DFT results

Q: What does r²SCAN give for intermetallic Nb3Rh (P4/mmm)?
A: The formation energy is -0.22 eV per atom.

Q: What does GGA-PBEsol give for As3Cr4STi (C2/m)?
A: The formation energy is -0.46 eV per atom.

Q: What does GGA-PBEsol give for B2C2Mg (P222_1)?
A: The formation energy is -0.12 eV per atom.

Q: What does HSE give for calcium molybdenum oxide (Ca2MoO4) (Pbam)?
A: The formation energy is -2.58 eV per atom.

Q: What does r²SCAN give for intermetallic Cu2Au5 (C2/c)?
A: The formation energy is -0.01 eV per atom.

Task: estimate the r2SCAN+rVV10 result for barium gold bromide (Ba4Au2Br) (R-3m).
Answer: formation energy -0.97 eV per atom

Q: What does r²SCAN give for nickel arsenide (Ni3As) (Cmcm)?
A: The formation energy is -0.15 eV per atom.

As measured, Ag2WO4 (phase not stated) has a formation enthalpy of -221.2 kcal/mol (298 K).
Task: estimate the GGA-PBEsol result for Ag2WO4 (Fd-3m).
Answer: formation energy -1.21 eV per atom